Calculated properties

Cu2MgSiS4 (space group #31), point defect W_Mg, 1-in-4 replacement | DFT (PBEsol) | total magnetization of the cell: 2 μB | maximum local spin moment: 0.825 μB
CoB2O4 (space group #15), point defect Ga_Co, dopant: Ga, 25% | r2SCAN meta-GGA (remark: not the ground state) | total magnetization of the cell: 8 μB | maximum local spin moment: 2.424 μB
Sr2SnO4 (space group Cmce), In substituting for Sr, 1 in 8 | r²SCAN+D3(BJ) | total magnetization of the cell: 1 μB | maximum local spin moment: 0.174 μB
B2 AlFe, point defect Ru_Al, 1-in-16 replacement | vdW-DF-cx (remark: doubtful) | total magnetization of the cell: 9.731 μB
Ga2S2Te (space group #109), point defect Ca_Ga, dopant: Ca, 25% | mTASK | total magnetization of the cell: 1 μB | maximum local spin moment: 0.326 μB
Al2ZnO4 spinel (space group #227), point defect Ag_Zn, 1-in-8 replacement | DFT (PBEsol) | total magnetization of the cell: 1 μB | maximum local spin moment: 0.373 μB
6H-perovskite Ru2LaBa3O9, neutral point defect Ag_i, supercell of 30 atoms | WC | total magnetization of the cell: 5 μB | maximum local spin moment: 0.944 μB
SnAl2ZnN4 (space group #6), point defect In_Sn, 1-in-4 replacement | DFT-LDA (remark: doubtful) | total magnetization of the cell: 0.406 μB | maximum local spin moment: 0.136 μB
Bi2Na2KRb3 (space group #156), point defect Se_Bi (site 1 of 2), 1-in-8 replacement | DFT-LDA (remark: doubtful) | total magnetization of the cell: 0.000 μB | maximum local spin moment: 0.000 μB
AgBiSF2 (space group Cmcm), P substituting for S, 1 in 6 | DFT (PBEsol) | total magnetization of the cell: 1 μB | maximum local spin moment: 0.337 μB
M-type TaYO4, point defect Sc_Ta, 1-in-4 replacement | MS1 | total magnetization of the cell: 2 μB | maximum local spin moment: 0.626 μB
Ta2O5 (space group #59), point defect Al_Ta, dopant: Al, 6.25% | r²SCAN+rVV10 (remark: doubtful: the moment doesn't fit the electron count, so bands are partly filled on this k-mesh) | total magnetization of the cell: 1.262 μB | maximum local spin moment: 0.888 μB
24R-SiC, point defect Cu_Si (site 5 of 8), dopant: Cu, 3.12% | r²SCAN+D3(BJ)-ATM (remark: doubtful: the moment doesn't fit the electron count, so bands are partly filled on this k-mesh) | total magnetization of the cell: 1.625 μB | maximum local spin moment: 0.329 μB
SnGe2Si3N8 (space group #6), point defect In_Ge (site 1 of 2), 1-in-4 replacement | DFT (PBEsol) (remark: doubtful: the moment doesn't fit the electron count, so bands are partly filled on this k-mesh) | total magnetization of the cell: 0.654 μB | maximum local spin moment: 0.190 μB
ZnTe (space group F-43m), Mn substituting for Zn, 1 in 16 | r²SCAN+rVV10 | total magnetization of the cell: 5 μB | maximum local spin moment: 4.461 μB
SnIr2U2 (space group #127), point defect In_Sn, dopant: In, 25% | mBEEF (remark: doubtful) | total magnetization of the cell: 11.38 μB
AlRbS2 (space group #40), point defect I_S (5-fold site), 1-in-16 replacement | DFT (PBEsol) | total magnetization of the cell: 1 μB | maximum local spin moment: 0.144 μB
chalcopyrite AlCuSe2, point defect Ta_Cu, 1-in-8 replacement | r2SCAN meta-GGA | total magnetization of the cell: 3.926 μB | maximum local spin moment: 1.798 μB
NiCs2P2S6 (space group #14), point defect Rb_Cs, 1-in-8 replacement | DFT-LDA | total magnetization of the cell: 8 μB | maximum local spin moment: 1.198 μB
ordered In0.5Ga0.5N (space group #160), point defect C_N (next to 1 Ga and 3 In), 1-in-14 replacement | DFT-LDA (remark: doubtful: the moment doesn't fit the electron count, so bands are partly filled on this k-mesh) | total magnetization of the cell: 0.764 μB | maximum local spin moment: 0.151 μB
AgBa8As5 (space group #82), point defect Ge_As (site 1 of 2), dopant: Ge, 5% | DFT (PBEsol) | total magnetization of the cell: 1 μB
AlMnYS4 (space group #74), point defect Sn_Al, 1-in-4 replacement | DFT-LDA (remark: not the ground state; doubtful: the moment doesn't fit the electron count, so bands are partly filled on this k-mesh) | total magnetization of the cell: 19.12 μB | maximum local spin moment: 4.129 μB
Mg3GaAlN4 (space group Cc), neutral Mg vacancy (site 1 of 3), 36-atom cell | optB86b-vdW (remark: doubtful: the moment doesn't fit the electron count, so bands are partly filled on this k-mesh) | total magnetization of the cell: 0.741 μB | maximum local spin moment: 0.083 μB
tetragonal PbO, point defect Y_Pb, 1-in-16 replacement | DFT-LDA (remark: doubtful: the moment doesn't fit the electron count, so bands are partly filled on this k-mesh) | total magnetization of the cell: 0.852 μB | maximum local spin moment: 0.075 μB
3C-AlN, point defect Li_Al, 1-in-27 replacement | r²SCAN+rVV10 | total magnetization of the cell: 2 μB | maximum local spin moment: 0.322 μB
ThCaRb2Se4 (space group #10), neutral point defect Th_i, supercell of 32 atoms | DFT (PBEsol) (remark: doubtful: the moment doesn't fit the electron count, so bands are partly filled on this k-mesh) | total magnetization of the cell: 1.639 μB | maximum local spin moment: 0.158 μB
Cu2CdSnTe4 (space group I-42m), Fe substituting for Cu, 25% Fe | r2SCAN meta-GGA (remark: doubtful: the moment doesn't fit the electron count, so bands are partly filled on this k-mesh) | total magnetization of the cell: 3.125 μB | maximum local spin moment: 3.073 μB
zinc-blende BeS (space group #216), point defect Br_S, dopant: Br, 6.25% | PBE0 (remark: doubtful) | total magnetization of the cell: 0.250 μB | maximum local spin moment: 0.012 μB
wolframite-type TaScO4 (space group #13), point defect Hf_Ta, dopant: Hf, 12.5% | DFT (PBEsol) | total magnetization of the cell: 0.923 μB | maximum local spin moment: 0.084 μB
HgCd6S3Te4 (space group #160), neutral point defect v_Cd (site 1 of 6), supercell of 42 atoms | r2SCAN meta-GGA (remark: doubtful) | total magnetization of the cell: 0.464 μB | maximum local spin moment: 0.078 μB
melilite-type MnSr2Si2O7, neutral point defect v_O (site 1 of 3), supercell of 48 atoms | DFT (PBEsol) | total magnetization of the cell: 20 μB | maximum local spin moment: 4.070 μB
tetragonal SiS2, point defect Ir_Si, 1-in-8 replacement | PBEsol+SOC | total magnetization of the cell: 0.965 μB | maximum local spin moment: 0.392 μB | largest magnitude of the atomic orbital moment μL: 0.053 μB